When a single adatom of Mg at a step of type A (square microfacet) on Cu(111) is calculated with transition-state theory on RPBE with r2SCAN+rVV10's prefactor (remark: the same calculation in r2SCAN+rVV10 missed its lab check on barriers; only a scale, as the barrier is under 3 kT), the adatom jump rate per path on the terrace at 25 °C is 8.2e+11 s⁻¹, the adatom jump rate per path on the terrace at 100 °C is 9.8e+11 s⁻¹, the adatom jump rate per path on the terrace at 250 °C is 1.2e+12 s⁻¹ and the adatom jump rate per path on the terrace at 400 °C is 1.3e+12 s⁻¹. When a single adatom of Zr at a step of type A (square microfacet) on Al(111) is calculated with transition-state theory on r2SCAN+rVV10 (remark: this method missed its lab check on barriers; the adatom is metastable, as it's lower once it enters or rearranges the surface), the adatom jump rate per path on the terrace at 25 °C is 7.1e+09 s⁻¹, the adatom jump rate per path on the terrace at 100 °C is 2.2e+10 s⁻¹ and the adatom jump rate per path on the terrace at 250 °C is 8.1e+10 s⁻¹. When a single Co adatom at an A step (with a square microfacet) of Pt(111) is calculated with transition-state theory on RPBE with PBEsol's prefactor (remark: the same calculation in r2SCAN+rVV10 missed its lab check on barriers), the adatom jump rate per path on the terrace at 25 °C is 2.4e+09 s⁻¹, the adatom jump rate per path on the terrace at 100 °C is 1e+10 s⁻¹, the adatom jump rate per path on the terrace at 250 °C is 5.2e+10 s⁻¹ and the adatom jump rate per path on the terrace at 400 °C is 1.3e+11 s⁻¹. We ran transition-state theory on RPBE with PBEsol's prefactor on an isolated Ag adatom at the B-type step (triangular microfacet) on Pd(111) (remark: the same calculation in r2SCAN+rVV10 missed its lab check on barriers; the slab's magnetism may be an artefact; only a scale, as the barrier is under 3 kT) and found that its adatom jump rate per path on the terrace at 25 °C is 1e+11 s⁻¹, its adatom jump rate per path on the terrace at 100 °C is 1.7e+11 s⁻¹, its adatom jump rate per path on the terrace at 250 °C is 3.1e+11 s⁻¹ and its adatom jump rate per path on the terrace at 400 °C is 4.3e+11 s⁻¹.